Computed values

At the DFT (r2SCAN) level, RhTaTi in Cmcm shows a ratio of absorption cross-section to particle volume for a small sphere suspended in water at wavelengths of 400 to 700 nm of 11 μm²/μm³ and a ratio of absorption cross-section to particle volume for a small sphere suspended in water at wavelengths of 700 to 1350 nm of 3.8 μm²/μm³.
According to DFT (r2SCAN), Sr2MgAu4Al3 in P-4m2 has a ratio of absorption cross-section to particle volume for a small sphere suspended in water at wavelengths of 400 to 700 nm of 24 μm²/μm³ and a ratio of absorption cross-section to particle volume for a small sphere suspended in water at wavelengths of 700 to 1350 nm of 4.0 μm²/μm³.
At the DFT (r2SCAN) level, gamma-brass Au$_5$Zn$_8$ shows a ratio of absorption cross-section to particle volume for a small sphere suspended in water at wavelengths of 400 to 700 nm of 10 μm²/μm³ and a ratio of absorption cross-section to particle volume for a small sphere suspended in water at wavelengths of 700 to 1350 nm of 2.7 μm²/μm³.
According to DFT (r2SCAN), HfMnTi in Imma has a ratio of absorption cross-section to particle volume for a small sphere suspended in water at wavelengths of 400 to 700 nm of 15 μm²/μm³ and a ratio of absorption cross-section to particle volume for a small sphere suspended in water at wavelengths of 700 to 1350 nm of 5.2 μm²/μm³.
At the r2SCAN+rVV10 level, Ba2SnGeN in P21/m shows a ratio of absorption cross-section to particle volume for a small sphere suspended in water at wavelengths of 400 to 700 nm of 15 μm²/μm³ and a ratio of absorption cross-section to particle volume for a small sphere suspended in water at wavelengths of 700 to 1350 nm of 5.0 μm²/μm³.
According to DFT (r2SCAN), Ni3Sn in P63/mmc has a ratio of absorption cross-section to particle volume for a small sphere suspended in water at wavelengths of 400 to 700 nm of 24 μm²/μm³ and a ratio of absorption cross-section to particle volume for a small sphere suspended in water at wavelengths of 700 to 1350 nm of 4.5 μm²/μm³.
According to DFT (r2SCAN), Ca$_2$Ir$_2$Zn$_3$ in C2/m has a ratio of absorption cross-section to particle volume for a small sphere suspended in water at wavelengths of 400 to 700 nm of 22 μm²/μm³ and a ratio of absorption cross-section to particle volume for a small sphere suspended in water at wavelengths of 700 to 1350 nm of 6.1 μm²/μm³.
At the DFT (r2SCAN) level, Pt2RhSi in Fmmm shows a ratio of absorption cross-section to particle volume for a small sphere suspended in water at wavelengths of 400 to 700 nm of 12 μm²/μm³ and a ratio of absorption cross-section to particle volume for a small sphere suspended in water at wavelengths of 700 to 1350 nm of 3.4 μm²/μm³.
At the DFT (r2SCAN) level, Al$_5$IrLa in P4/mmm shows a ratio of absorption cross-section to particle volume for a small sphere suspended in water at wavelengths of 400 to 700 nm of 16 μm²/μm³ and a ratio of absorption cross-section to particle volume for a small sphere suspended in water at wavelengths of 700 to 1350 nm of 5.8 μm²/μm³.
At the DFT (r2SCAN) level, SrZn2GaAl in I4mm shows a ratio of absorption cross-section to particle volume for a small sphere suspended in water at wavelengths of 400 to 700 nm of 15 μm²/μm³ and a ratio of absorption cross-section to particle volume for a small sphere suspended in water at wavelengths of 700 to 1350 nm of 7.5 μm²/μm³.
At the DFT (r2SCAN) level, Al$_3$IrLa$_3$Sn$_2$ in P$\bar{6}$2m shows a ratio of absorption cross-section to particle volume for a small sphere suspended in water at wavelengths of 400 to 700 nm of 11 μm²/μm³ and a ratio of absorption cross-section to particle volume for a small sphere suspended in water at wavelengths of 700 to 1350 nm of 3.7 μm²/μm³.
At the r2SCAN+rVV10 level, CsSe$_3$V in C222$_1$ shows a ratio of absorption cross-section to particle volume for a small sphere suspended in water at wavelengths of 400 to 700 nm of 15 μm²/μm³ and a ratio of absorption cross-section to particle volume for a small sphere suspended in water at wavelengths of 700 to 1350 nm of 3.6 μm²/μm³.
At the DFT (r2SCAN) level, Nb$_5$Si$_3$ in I4/mcm shows a ratio of absorption cross-section to particle volume for a small sphere suspended in water at wavelengths of 400 to 700 nm of 12 μm²/μm³ and a ratio of absorption cross-section to particle volume for a small sphere suspended in water at wavelengths of 700 to 1350 nm of 4.3 μm²/μm³.
At the DFT (r2SCAN) level, AsC$_2$GaSc$_4$ in P$\bar{6}$m2 shows a ratio of absorption cross-section to particle volume for a small sphere suspended in water at wavelengths of 400 to 700 nm of 24 μm²/μm³ and a ratio of absorption cross-section to particle volume for a small sphere suspended in water at wavelengths of 700 to 1350 nm of 5.8 μm²/μm³.
At the DFT (r2SCAN) level, AgPt$_4$ in I4/mmm shows a ratio of absorption cross-section to particle volume for a small sphere suspended in water at wavelengths of 400 to 700 nm of 14 μm²/μm³ and a ratio of absorption cross-section to particle volume for a small sphere suspended in water at wavelengths of 700 to 1350 nm of 2.5 μm²/μm³.
According to DFT (r2SCAN), TiV$_2$W in F$\bar{4}$3m has a ratio of absorption cross-section to particle volume for a small sphere suspended in water at wavelengths of 400 to 700 nm of 12 μm²/μm³ and a ratio of absorption cross-section to particle volume for a small sphere suspended in water at wavelengths of 700 to 1350 nm of 4.7 μm²/μm³.
According to DFT (r2SCAN), Ge$_2$Pt$_4$Sr in P4$_2$/mnm has a ratio of absorption cross-section to particle volume for a small sphere suspended in water at wavelengths of 400 to 700 nm of 17 μm²/μm³ and a ratio of absorption cross-section to particle volume for a small sphere suspended in water at wavelengths of 700 to 1350 nm of 5.1 μm²/μm³.
According to DFT (r2SCAN), Ca2Rh3PtSb4 in P-4m2 has a ratio of absorption cross-section to particle volume for a small sphere suspended in water at wavelengths of 400 to 700 nm of 28 μm²/μm³ and a ratio of absorption cross-section to particle volume for a small sphere suspended in water at wavelengths of 700 to 1350 nm of 6.9 μm²/μm³.
At the DFT (r2SCAN) level, CaScPt2Zn2 in P-3m1 shows a ratio of absorption cross-section to particle volume for a small sphere suspended in water at wavelengths of 400 to 700 nm of 19 μm²/μm³ and a ratio of absorption cross-section to particle volume for a small sphere suspended in water at wavelengths of 700 to 1350 nm of 6.8 μm²/μm³.
According to DFT (r2SCAN), HfZrTi in P-6m2 has a ratio of absorption cross-section to particle volume for a small sphere suspended in water at wavelengths of 400 to 700 nm of 12 μm²/μm³ and a ratio of absorption cross-section to particle volume for a small sphere suspended in water at wavelengths of 700 to 1350 nm of 4.3 μm²/μm³.
At the DFT (r2SCAN) level, As$_4$Ca$_3$Ni$_2$Rh$_2$ in P$\bar{3}$m1 shows a ratio of absorption cross-section to particle volume for a small sphere suspended in water at wavelengths of 400 to 700 nm of 25 μm²/μm³ and a ratio of absorption cross-section to particle volume for a small sphere suspended in water at wavelengths of 700 to 1350 nm of 8.9 μm²/μm³.
At the DFT (r2SCAN) level, Ag$_4$Cu in C2/m shows a ratio of absorption cross-section to particle volume for a small sphere suspended in water at wavelengths of 400 to 700 nm of 42 μm²/μm³ and a ratio of absorption cross-section to particle volume for a small sphere suspended in water at wavelengths of 700 to 1350 nm of 0.49 μm²/μm³.
At the r2SCAN+U level, BiMn$_2$O$_6$Sr in I4mm shows a ratio of absorption cross-section to particle volume for a small sphere suspended in water at wavelengths of 400 to 700 nm of 12 μm²/μm³ and a ratio of absorption cross-section to particle volume for a small sphere suspended in water at wavelengths of 700 to 1350 nm of 20 μm²/μm³.
At the DFT (r2SCAN) level, MgAgInSn in Cm shows a ratio of absorption cross-section to particle volume for a small sphere suspended in water at wavelengths of 400 to 700 nm of 9.4 μm²/μm³ and a ratio of absorption cross-section to particle volume for a small sphere suspended in water at wavelengths of 700 to 1350 nm of 3.6 μm²/μm³.
According to DFT (r2SCAN), Pt2Ga3 in P-3m1 has a ratio of absorption cross-section to particle volume for a small sphere suspended in water at wavelengths of 400 to 700 nm of 13 μm²/μm³ and a ratio of absorption cross-section to particle volume for a small sphere suspended in water at wavelengths of 700 to 1350 nm of 7.1 μm²/μm³.
According to DFT (r2SCAN), BaGe$_2$Zn$_6$ in P4/mmm has a ratio of absorption cross-section to particle volume for a small sphere suspended in water at wavelengths of 400 to 700 nm of 8.3 μm²/μm³ and a ratio of absorption cross-section to particle volume for a small sphere suspended in water at wavelengths of 700 to 1350 nm of 4.7 μm²/μm³.
According to DFT (r2SCAN), P$_3$Sc$_2$Zr in Pnma has a ratio of absorption cross-section to particle volume for a small sphere suspended in water at wavelengths of 400 to 700 nm of 12 μm²/μm³ and a ratio of absorption cross-section to particle volume for a small sphere suspended in water at wavelengths of 700 to 1350 nm of 11 μm²/μm³.
At the DFT (r2SCAN) level, ordered Zr$_{0.5}$Ti$_{0.5}$Ni in Amm2 shows a ratio of absorption cross-section to particle volume for a small sphere suspended in water at wavelengths of 400 to 700 nm of 12 μm²/μm³ and a ratio of absorption cross-section to particle volume for a small sphere suspended in water at wavelengths of 700 to 1350 nm of 4.7 μm²/μm³.
At the DFT (r2SCAN) level, CaRu$_2$Sb$_3$ in Cmcm shows a ratio of absorption cross-section to particle volume for a small sphere suspended in water at wavelengths of 400 to 700 nm of 13 μm²/μm³ and a ratio of absorption cross-section to particle volume for a small sphere suspended in water at wavelengths of 700 to 1350 nm of 5.4 μm²/μm³.
At the DFT (r2SCAN) level, SrPt2SnSb in P21/m shows a ratio of absorption cross-section to particle volume for a small sphere suspended in water at wavelengths of 400 to 700 nm of 24 μm²/μm³ and a ratio of absorption cross-section to particle volume for a small sphere suspended in water at wavelengths of 700 to 1350 nm of 5.0 μm²/μm³.
At the DFT (r2SCAN) level, Cu$_3$InLa$_4$ in Pmm2 shows a ratio of absorption cross-section to particle volume for a small sphere suspended in water at wavelengths of 400 to 700 nm of 22 μm²/μm³ and a ratio of absorption cross-section to particle volume for a small sphere suspended in water at wavelengths of 700 to 1350 nm of 5.2 μm²/μm³.
At the DFT (r2SCAN) level, Ga$_2$PtSr in Cmcm shows a ratio of absorption cross-section to particle volume for a small sphere suspended in water at wavelengths of 400 to 700 nm of 25 μm²/μm³ and a ratio of absorption cross-section to particle volume for a small sphere suspended in water at wavelengths of 700 to 1350 nm of 5.9 μm²/μm³.